Calculated properties

Co8 Pd1 (space group I4/mmm)
functional: MEAM (force field)
cell volume per atom: 11.6 A^3/atom

Cu3 Hf1 Ti2 (space group P-3m1)
functional: r2SCAN
cell volume per atom: 15.2 A^3/atom

CaSn2Sb (space group P4/mmm), -1.5% biaxial strain in the (001) plane
functional: LDA
cell volume per atom: 25.2 A^3/atom

Hf1 Ta2 (space group P-62m)
functional: PET-OMat-S (machine-learned potential)
cell volume per atom: 19.8 A^3/atom

Au5In (space group P4/mmm)
functional: HSE06
cell volume per atom: 18.6 A^3/atom

Ba1 C1 Cs1 F1 O3 (space group P-6m2)
functional: r2SCAN
cell volume per atom: 19.8 A^3/atom

P1 Pd1 Sc1 (space group F-43m)
functional: MS2
cell volume per atom: 17.8 A^3/atom

S2 Se1 Sn3 (space group P4/mmm)
functional: SevenNet-l3i5 (machine-learned potential)
cell volume per atom: 25.9 A^3/atom

W3VSi2C6 (space group P3m1), at 10 GPa
functional: r2SCAN+SOC
cell volume per atom: 11.3 A^3/atom

Bi2 O5 Zr1 (space group Cmc2<sub>1</sub>)
functional: SevenNet-0 (machine-learned potential)
cell volume per atom: 17.7 A^3/atom

Au1 C2 Cu1 V4 (space group P-6m2)
functional: WC
cell volume per atom: 11.8 A^3/atom

kesterite Ag<sub>2</sub>ZnSiSe<sub>4</sub>
functional: HSE06
cell volume per atom: 24.4 A^3/atom